AlN constrained to the flat-layered hexagonal structure and containing 12.5% Ca on a cation basis plus compensating V_N on 4.17% of the N sublattice, stress-free, one quasi-random Al42Ca6N46 cell | r2SCAN meta-GGA (remark: not checked against measurements) | total energy relative to the wurtzite structure: 191.1 meV per formula unit